Simulation summary

Compound  Case  Functional  Remark  O–N distance [angstrom]  Highest harmonic vibrational frequency of the defect atoms (host fixed) [1/cm]  Atoms-in-molecules (AIM) charge on that oxygen atom [e]  Atoms-in-molecules (AIM) charge on that nitrogen atom [e]
N_O in a-InGaZnO<sub>4</sub>  charge +1, as N bonded to an O, with O bonded to Ga at 1.98 Å, In at 2.20 Å, and N bonded to Ga at 1.87 Å, Ga at 1.93 Å, Zn at 1.95 Å  r²SCAN  a learned potential made the glass  1.587  803  -0.89  -0.95
N on O's site in amorphous In-Zn oxide (In:Zn = 2:1)  charge +1, as N bonded to an O, with O bonded to Zn at 1.90 Å, Zn at 2.07 Å, Zn at 2.32 Å, and N bonded to Zn at 1.92 Å, In at 2.19 Å, In at 2.20 Å  r²SCAN  a learned potential made the glass  1.549  749  -0.88  -0.92
substitutional N on the O site in amorphous In-Ga-O (In:Ga = 3:1)  charge +1, as N bonded to an O, with O bonded to Ga at 1.89 Å, and N bonded to Ga at 1.92 Å, Ga at 2.00 Å, In at 2.29 Å  r²SCAN  a learned potential made the glass  1.524  785  -0.90  -0.91
substitutional N on the O site in amorphous In-Ga-O (In:Ga = 2:1)  charge +1, as N bonded to an O, with O bonded to In at 2.20 Å, and N bonded to Ga at 1.87 Å, Ga at 1.93 Å, In at 2.13 Å  r²SCAN  a learned potential made the glass  1.490  834  -0.84  -0.96